Calculated properties

Compound & Space group & Method & Remark & Result \\
\hline
PdNb$_{2}$O$_{6}$ & No. 12 & DFT (r2SCAN) & doubtful & hole eff. mass (directional harmonic avg.) 2.069 mₑ \\
Al$_{4}$AsSb$_{3}$ & No. 25 & PBE0 & - & theoretical band gap 2.13 eV \\
GePb$_{8}$C & No. 160 & DFT-PBEsol & - & volume 34.2 Å^3/atom \\
C$_{6}$H$_{4}$ClNO & No. 4 & rVV10 & - & volume 11.4 Å^3/atom \\